Computed values

| Compound | System | Theory | Remark | Electron affinity [eV] |
|---|---|---|---|---|
| MoS2 | 2D sheet | DFT (PBE) | - | 4.30 |
| P | 2D sheet | MS2 | - | 3.90 |
| HfSnS2Se2 | sheet | HSEsol | doubtful | 6.16 |
| BiSbSeTe2 | 2D sheet, uniaxial strain of +0.8% in the sheet plane, transverse to the shortest primitive vector | HSE06@PBE | doubtful | 4.45 |
| SnBiSbS4 | 2D sheet | DFT-LDA | doubtful | 5.45 |
| Ge4NH4Br | 2D sheet | r2SCAN meta-GGA | doubtful | 3.27 |
| Hf2TiS3Se3 | sheet, on the lattice of Hf2ZrS3Se3 | SCAN | - | 5.43 |
| MoSeTe | 2D sheet | AM05 | doubtful | 4.22 |
| WO2 | 2D sheet | r2SCAN+SOC | - | 5.06 |
| GeSe | sheet | HSE06 hybrid DFT | doubtful | 3.57 |
| GeBi2Se2Te2 | 2D sheet | r2SCAN meta-GGA | doubtful | 4.44 |
| SnSSe | 2D sheet | DFT-LDA | - | 5.49 |